Calculated properties

At the r2SCAN+D4 with independent particles and HSE06's gap level, LaBi2O4I in P4/mmm (gap: HSE06, wavelength: 589, thickness: 500) shows an electronic contribution to the relative permittivity at the independent-particle level of 5.93.
According to r2SCAN with independent particles and HSE06's gap, Ruddlesden-Popper SrLa2Al2O7 in I4/mmm, no. 139 (gap: HSE06, wavelength: 589, thickness: 500) has an electronic contribution to the relative permittivity at the independent-particle level of 3.82.